DFT results

Task: estimate the r2SCAN+rVV10 result for nickel copper sulfide (Ni2CuS6) (C2/m, no. 12) (remark: doubtful: it includes the strain energy of another functional's geometry).
Answer: enthalpy of formation -0.33 eV atom⁻¹

Task: estimate the r2SCAN+D3(BJ) result for a sheet of CaS2C2O6F6 (R-3) (1 layer).
Answer: enthalpy of formation -1.87 eV atom⁻¹

Q: What does r2SCAN+D3(BJ) give for a freestanding sheet of niobium molybdenum selenide (Nb2Mo3Se10) (Cm, no. 8) (1 layer)?
A: The enthalpy of formation is -0.75 eV atom⁻¹.

Task: estimate the PET-OMat-S+D3(BJ) (machine-learned potential) result for Ba3Ca3As2P4 (P-62m, no. 189).
Answer: enthalpy of formation -1.06 eV atom⁻¹

Task: estimate the HSE06 hybrid DFT result for CaIn2As2O7 (R32, no. 155).
Answer: enthalpy of formation -1.64 eV atom⁻¹

Task: estimate the HSE06 hybrid DFT result for PbGeSi14C4 (P1) (remark: doubtful: it includes the strain energy of another functional's geometry).
Answer: enthalpy of formation 0.31 eV atom⁻¹

Task: estimate the WC result for magnesium niobium oxide (Mg5NbO6) (C2/m, no. 12) (remark: doubtful: it includes the strain energy of another functional's geometry).
Answer: enthalpy of formation -2.41 eV atom⁻¹

Q: What does optB88-vdW give for LiInSe2 (R-3m) (remark: doubtful: it includes the strain energy of another functional's geometry)?
A: The enthalpy of formation is -0.84 eV atom⁻¹.